First-principles data

Formula	Case	Method	Remark	Electric quadrupole coupling constant C_Q of the O-17 nucleus [MHz]
InGaZnO4 in the amorphous state	O atom (bonded to 2 In and 1 Ga at 1.90 to 2.12 Å), non-defective cell, melt-quench realization 4	r²SCAN with semicore states	such values missed their lab check; a learned potential made the glass	5.27